Simulation summary

DFT-r2SCAN predicts that B2Ga2NbTa3 (P3m1, #156) has a 4p orbital population per Ga atom (occupied states) of 2.2, an occupied Ga 4p band centre relative to EF of -2.80 eV, a 2p orbital population per B atom (occupied states) of 2.5 and an occupied B 2p band centre relative to EF of -3.24 eV.
DFT-r2SCAN predicts that Ti2FeRu4RhB2 (P2/m) has a 4d orbital population per Rh atom (occupied states) of 8.2, an occupied Rh 4d band centre relative to EF of -3.24 eV, a 2p orbital population per B atom (occupied states) of 2.5 and an occupied B 2p band centre relative to EF of -4.41 eV.
r2SCAN+U predicts that Cu3Mn4O12Yb (Im-3, #204) has a 3d orbital population per Mn atom (occupied states) of 4.8, an occupied Mn 3d band centre relative to EF of -5.04 eV, a 2p orbital population per O atom (occupied states) of 5.0 and an occupied O 2p band centre relative to EF of -4.21 eV.
DFT-r2SCAN predicts that ScHfZr2O (P4/mmm) has a 3d orbital population per Sc atom (occupied states) of 1.7, an occupied Sc 3d band centre relative to EF of -1.69 eV, a 5d orbital population per Hf atom (occupied states) of 3.0, an occupied Hf 5d band centre relative to EF of -1.12 eV, a 4d orbital population per Zr atom (occupied states) of 3.0 and an occupied Zr 4d band centre relative to EF of -1.52 eV.
r2SCAN+rVV10 predicts that AuSbPo (C2/c) has a 5d orbital population per Au atom (occupied states) of 9.6, an occupied Au 5d band centre relative to EF of -4.77 eV, a 5s orbital population per Sb atom (occupied states) of 1.9, an occupied Sb 5s band centre relative to EF of -9.11 eV, a 5p orbital population per Sb atom (occupied states) of 3.2 and an occupied Sb 5p band centre relative to EF of -3.21 eV.
DFT-r2SCAN predicts that Hf4MnN5 (I4/m, #87) has a 3d orbital population per Mn atom (occupied states) of 5.4, an occupied Mn 3d band centre relative to EF of -3.38 eV, a 5d orbital population per Hf atom (occupied states) of 2.3, an occupied Hf 5d band centre relative to EF of -4.91 eV, a 2p orbital population per N atom (occupied states) of 4.2 and an occupied N 2p band centre relative to EF of -5.59 eV.
r2SCAN+U predicts that Rb3Mo10O30 (C2/m) has a 4p orbital population per Rb atom (occupied states) of 6.0, an occupied Rb 4p band centre relative to EF of -10.49 eV, a 4d orbital population per Mo atom (occupied states) of 3.4, an occupied Mo 4d band centre relative to EF of -6.13 eV, a 2p orbital population per O atom (occupied states) of 4.7 and an occupied O 2p band centre relative to EF of -4.72 eV.
DFT-r2SCAN gives LaPd6Zn (P4/mmm, #123) a 3d orbital population per Zn atom (occupied states) of 10 and an occupied Zn 3d band centre relative to EF of -6.78 eV.
DFT-r2SCAN gives N2OTi2 (P1, #1) a 3d orbital population per Ti atom (occupied states) of 2.1, a titanium 3d band centre (filled states only, valence band top at zero) of -3.19 eV, a 2p orbital population per O atom (occupied states) of 4.9, an oxygen 2p band centre (filled states only, valence band top at zero) of -3.88 eV, a 2p orbital population per N atom (occupied states) of 4.1 and a nitrogen 2p band centre (filled states only, valence band top at zero) of -2.48 eV.
DFT-r2SCAN predicts that PtAg3 (Pm-3m) has a 5d orbital population per Pt atom (occupied states) of 9.3, an occupied Pt 5d band centre relative to EF of -2.07 eV, a 4d orbital population per Ag atom (occupied states) of 9.9 and an occupied Ag 4d band centre relative to EF of -4.41 eV.
DFT-r2SCAN predicts that AlMg3Pt4 (P4/mmm, #123) has a 5d orbital population per Pt atom (occupied states) of 9.3, an occupied Pt 5d band centre relative to EF of -3.70 eV, a 3p orbital population per Al atom (occupied states) of 2.4 and an occupied Al 3p band centre relative to EF of -5.12 eV.
DFT-r2SCAN gives Hf4MoPd (P4/mmm, #123) a 5d orbital population per Hf atom (occupied states) of 3.0, an occupied Hf 5d band centre relative to EF of -1.65 eV, a 4d orbital population per Mo atom (occupied states) of 5.4, an occupied Mo 4d band centre relative to EF of -1.64 eV, a 4d orbital population per Pd atom (occupied states) of 9.2 and an occupied Pd 4d band centre relative to EF of -4.00 eV.